Simulation summary

1. Cs2NaAuCl6 (I4/mmm): PBE+D3(BJ) (remark: doubtful) directional harmonic mean hole mass ⟨1/mh*⟩⁻¹ 2.659 m_e
2. Al3B3N4P2 (No. 156): TPSS near-Fermi-level density of states (DOS, window half-width ≈ 0.4 eV) 0.141 states/eV per atom
3. YLuRu6C4 (No. 191), +2.25% biaxial strain in the (0001) plane: r²SCAN lattice constant a 5.570 angstrom, lattice parameter c 5.735 angstrom, density 9.894 g/cm3, mean distance to the closest neighbouring atom 2.270 angstrom, shortest Ru–neighbor distance in the first coordination shell 2.147 angstrom, longest Ru–neighbour distance in the first coordination sphere 2.162 angstrom
4. FeSi-type RuSi (No. 198), -2.25% biaxial strain in the (001) plane: GGA-PBE density 8.209 g/cm3, mean distance to the closest neighbouring atom 2.391 angstrom, shortest Ru–neighbor distance in the first coordination shell 2.391 angstrom, longest Ru–neighbour distance in the first coordination sphere 2.905 angstrom, relative change in the (001) interplanar spacing 2.727 %; vs lab value: unstrained RuSi (cubic, T^4, P213): density 8.3 g/cm³
5. MoTa2 (No. 164): PET-OMat-S (machine-learned potential) frequency of the lowest Γ-point optical mode (negative values denote imaginary frequencies) 123.7 1/cm
6. FeCo4 (No. 139), -1% uniaxial strain along [100]: LDA near-Fermi-level density of states (DOS, window half-width ≈ 0.2 eV) 1.102 states/eV per atom, spin polarization ratio near the Fermi energy -42.15 %, largest single-site spin moment (m_max) 2.412 μ_B
7. ScHfIr4 (No. 216): rev-vdW-DF2 (remark: doubtful: it includes the strain energy of another functional's geometry) enthalpy of formation -0.69 eV atom⁻¹
8. Li2TaNbO6 (P4/m), at 20 GPa: MACE-MPA-0 (machine-learned potential) cell volume per atom 10.5 A^3/atom